Relaxed structures from a DFT study of the reaction AsH3(g) + Cl* → AsH2* + HCl(g) (exchange with a surface group; the molecule's H atom bonds to the surface group's Cl atom, and the rest of the molecule stays on the surface) at a surface Ga atom on otherwise clean GaAs(001)-c(4×4)α

They can include metastable forms and reference structures, such as a clean host or a free molecule. Learned potentials proposed many of the starting structures, and made any amorphous part.

A slab (As36ClGa27H16), relaxed in r2SCAN+rVV10 with the first 28 atoms held:
80
Lattice="11.2954 0 0 0 11.2954 0 0 0 27.5" pbc="T T F"
H 0.589 0.589 6
H 6.237 0.589 6
H 2.235 2.235 6
H 7.882 2.235 6
H 5.058 5.058 6
H 10.706 5.058 6
H 0.589 6.237 6
H 6.237 6.237 6
H 2.235 7.882 6
H 7.882 7.882 6
H 5.058 10.706 6
H 10.706 10.706 6
As 1.412 1.412 6.994
As 7.06 1.412 6.994
As 4.236 4.236 6.994
As 9.883 4.236 6.994
As 1.412 7.06 6.994
As 7.06 7.06 6.994
As 4.236 9.883 6.994
As 9.883 9.883 6.994
Ga 2.824 0 8.406
Ga 8.472 0 8.406
Ga 0 2.824 8.406
Ga 5.648 2.824 8.406
Ga 2.824 5.648 8.406
Ga 8.472 5.648 8.406
Ga 0 8.472 8.406
Ga 5.648 8.472 8.406
As 9.877 1.433 9.814
As 4.231 1.461 9.823
As 1.463 4.231 9.82
As 7.091 4.209 9.813
As 4.208 7.093 9.814
As 9.887 7.104 9.822
As 1.436 9.876 9.815
As 7.103 9.888 9.819
Ga 0.036 0.033 11.226
Ga 5.692 0.048 11.207
Ga 8.552 2.884 11.247
Ga 5.614 5.616 11.183
Ga 0.051 5.689 11.206
Ga 2.904 2.904 11.282
Ga 2.883 8.551 11.254
Ga 8.598 8.603 11.25
As 7.094 7.094 12.444
As 1.457 1.471 12.609
As 7.118 1.467 12.647
As 10.015 4.229 12.624
As 4.236 10.01 12.637
As 1.467 7.119 12.656
As 4.267 4.273 12.776
As 9.97 9.971 12.764
Ga 8.469 5.65 13.799
Ga 5.648 8.443 13.819
Ga 2.84 0.155 14.122
Ga 8.692 0.305 14.136
Ga 5.654 2.742 14.147
Ga 0.115 2.832 14.137
Ga 0.289 8.684 14.142
Ga 2.724 5.642 14.161
As 9.941 7.032 15.22
As 7.051 9.932 15.21
As 7.163 4.334 15.38
As 4.323 7.131 15.44
As 10.163 1.406 15.717
As 4.232 1.461 15.679
As 1.435 4.216 15.681
As 1.393 10.188 15.713
Ga 3.554 9.301 16.157
Ga 9.22 3.528 16.391
As 8.034 8.026 16.432
Ga 6.22 6.182 16.614
As 10.882 5.385 16.831
As 5.388 10.878 16.806
H 8.591 8.579 17.727
As 8.321 2.975 18.796
Cl 6.068 5.86 18.773
H 6.912 2.459 18.861
H 8.999 1.814 19.469
H 8.267 3.91 19.969

A slab (As36ClGa27H16), relaxed in r2SCAN+rVV10 with the first 28 atoms held:
80
Lattice="11.2954 0 0 0 11.2954 0 0 0 27.5" pbc="T T F"
H 0.589 0.589 6
H 6.237 0.589 6
H 2.235 2.235 6
H 7.882 2.235 6
H 5.058 5.058 6
H 10.706 5.058 6
H 0.589 6.237 6
H 6.237 6.237 6
H 2.235 7.882 6
H 7.882 7.882 6
H 5.058 10.706 6
H 10.706 10.706 6
As 1.412 1.412 6.994
As 7.06 1.412 6.994
As 4.236 4.236 6.994
As 9.883 4.236 6.994
As 1.412 7.06 6.994
As 7.06 7.06 6.994
As 4.236 9.883 6.994
As 9.883 9.883 6.994
Ga 2.824 0 8.406
Ga 8.472 0 8.406
Ga 0 2.824 8.406
Ga 5.648 2.824 8.406
Ga 2.824 5.648 8.406
Ga 8.472 5.648 8.406
Ga 0 8.472 8.406
Ga 5.648 8.472 8.406
As 9.876 1.436 9.814
As 4.232 1.462 9.822
As 1.461 4.232 9.821
As 7.093 4.208 9.815
As 4.209 7.091 9.813
As 9.888 7.104 9.821
As 1.433 9.877 9.814
As 7.104 9.887 9.821
Ga 0.032 0.036 11.226
Ga 5.69 0.048 11.207
Ga 5.616 5.615 11.184
Ga 0.05 5.693 11.206
Ga 2.885 8.551 11.247
Ga 2.905 2.907 11.279
Ga 8.552 2.883 11.253
Ga 8.599 8.598 11.252
As 7.089 7.096 12.449
As 1.471 1.462 12.605
As 10.012 4.236 12.634
As 1.47 7.118 12.649
As 4.23 10.011 12.628
As 7.12 1.465 12.653
As 4.273 4.267 12.777
As 9.969 9.97 12.764
Ga 8.446 5.648 13.815
Ga 5.642 8.462 13.814
Ga 2.834 0.123 14.129
Ga 8.683 0.289 14.143
Ga 0.154 2.841 14.122
Ga 0.303 8.693 14.133
Ga 5.644 2.722 14.157
Ga 2.743 5.654 14.152
As 9.934 7.05 15.21
As 7.027 9.943 15.224
As 7.133 4.321 15.428
As 4.331 7.155 15.409
As 4.218 1.438 15.679
As 10.188 1.393 15.714
As 1.461 4.231 15.681
As 1.405 10.176 15.701
Ga 9.299 3.553 16.157
As 8.025 8.033 16.427
Ga 3.517 9.227 16.386
Ga 6.197 6.208 16.624
As 10.875 5.388 16.807
As 5.38 10.881 16.835
H 8.57 8.579 17.728
Cl 6 6.019 18.794
As 2.863 8.374 18.791
H 1.39 8.114 18.932
H 3.377 7.098 19.39
H 3.024 9.261 19.995

A slab (As36ClGa27H16), relaxed in r2SCAN+rVV10 with the first 28 atoms held:
80
Lattice="11.2954 0 0 0 11.2954 0 0 0 27.5" pbc="T T F"
H 0.589 0.589 6
H 6.237 0.589 6
H 2.235 2.235 6
H 7.882 2.235 6
H 5.058 5.058 6
H 10.706 5.058 6
H 0.589 6.237 6
H 6.237 6.237 6
H 2.235 7.882 6
H 7.882 7.882 6
H 5.058 10.706 6
H 10.706 10.706 6
As 1.412 1.412 6.994
As 7.06 1.412 6.994
As 4.236 4.236 6.994
As 9.883 4.236 6.994
As 1.412 7.06 6.994
As 7.06 7.06 6.994
As 4.236 9.883 6.994
As 9.883 9.883 6.994
Ga 2.824 0 8.406
Ga 8.472 0 8.406
Ga 0 2.824 8.406
Ga 5.648 2.824 8.406
Ga 2.824 5.648 8.406
Ga 8.472 5.648 8.406
Ga 0 8.472 8.406
Ga 5.648 8.472 8.406
As 9.875 1.447 9.822
As 4.232 1.452 9.823
As 1.45 4.233 9.824
As 7.094 4.212 9.808
As 4.213 7.091 9.806
As 9.88 7.107 9.816
As 1.446 9.876 9.821
As 7.107 9.881 9.817
Ga 0.024 0.025 11.221
Ga 5.694 0.033 11.207
Ga 5.605 5.604 11.173
Ga 0.027 5.693 11.208
Ga 2.9 2.9 11.269
Ga 8.563 2.92 11.26
Ga 2.921 8.561 11.254
Ga 8.607 8.606 11.257
As 7.086 7.083 12.423
As 1.459 1.459 12.594
As 7.128 1.471 12.605
As 1.467 7.13 12.597
As 9.976 4.287 12.691
As 4.289 9.976 12.681
As 4.262 4.262 12.764
As 9.97 9.971 12.773
Ga 8.402 5.732 13.899
Ga 5.736 8.408 13.889
Ga 2.835 0.123 14.101
Ga 8.625 0.28 14.125
Ga 5.66 2.705 14.105
Ga 0.131 2.835 14.11
Ga 2.701 5.663 14.094
Ga 0.281 8.625 14.122
As 9.897 7.135 15.267
As 7.138 9.894 15.269
As 7.106 4.276 15.418
As 4.269 7.116 15.392
As 4.245 1.421 15.634
As 1.436 4.25 15.639
As 10.158 1.39 15.687
As 1.387 10.159 15.682
Ga 9.305 3.56 16.162
Ga 3.556 9.305 16.158
H 9.761 9.757 16.542
Ga 5.694 5.718 16.73
As 10.866 5.413 16.787
As 8.694 8.689 16.804
As 5.411 10.86 16.787
H 3.26 3.092 17.858
As 4.141 4.251 18.191
Cl 6.513 6.603 18.557
H 3.213 5.116 18.995
H 4.954 3.688 19.324

A slab (As36Ga27H15), relaxed in r2SCAN+rVV10 with the first 28 atoms held:
78
Lattice="11.2954 0 0 0 11.2954 0 0 0 27.5" pbc="T T F"
H 0.589 0.589 6
H 6.237 0.589 6
H 2.235 2.235 6
H 7.882 2.235 6
H 5.058 5.058 6
H 10.706 5.058 6
H 0.589 6.237 6
H 6.237 6.237 6
H 2.235 7.882 6
H 7.882 7.882 6
H 5.058 10.706 6
H 10.706 10.706 6
As 1.412 1.412 6.994
As 7.06 1.412 6.994
As 4.236 4.236 6.994
As 9.883 4.236 6.994
As 1.412 7.06 6.994
As 7.06 7.06 6.994
As 4.236 9.883 6.994
As 9.883 9.883 6.994
Ga 2.824 0 8.406
Ga 8.472 0 8.406
Ga 0 2.824 8.406
Ga 5.648 2.824 8.406
Ga 2.824 5.648 8.406
Ga 8.472 5.648 8.406
Ga 0 8.472 8.406
Ga 5.648 8.472 8.406
As 9.876 1.436 9.814
As 4.232 1.461 9.822
As 1.461 4.232 9.822
As 7.094 4.206 9.813
As 4.207 7.094 9.813
As 9.889 7.103 9.82
As 1.436 9.876 9.814
As 7.103 9.889 9.82
Ga 0.03 0.03 11.22
Ga 5.694 0.051 11.21
Ga 5.611 5.61 11.176
Ga 0.052 5.693 11.211
Ga 8.598 8.598 11.247
Ga 2.905 2.905 11.279
Ga 8.554 2.885 11.255
Ga 2.885 8.554 11.255
As 7.089 7.089 12.434
As 1.461 1.462 12.6
As 10.011 4.239 12.638
As 4.238 10.012 12.638
As 7.121 1.469 12.656
As 1.47 7.121 12.656
As 4.269 4.269 12.772
As 9.968 9.968 12.758
Ga 8.445 5.659 13.815
Ga 5.656 8.442 13.814
Ga 2.842 0.155 14.126
Ga 8.688 0.289 14.139
Ga 0.152 2.842 14.126
Ga 0.289 8.687 14.138
Ga 5.657 2.745 14.156
Ga 2.746 5.658 14.159
As 9.928 7.048 15.217
As 7.048 9.926 15.213
As 7.119 4.358 15.425
As 4.361 7.117 15.429
As 10.178 1.396 15.713
As 4.228 1.464 15.681
As 1.461 4.229 15.68
As 1.396 10.178 15.712
Ga 9.277 3.557 16.138
Ga 3.557 9.277 16.132
As 8.027 8.027 16.458
As 10.869 5.374 16.805
Ga 6.189 6.182 16.768
As 5.376 10.867 16.798
H 8.632 8.637 17.705
H 4.648 5.139 18.912
As 5.992 5.81 19.153
H 5.32 7.162 19.34
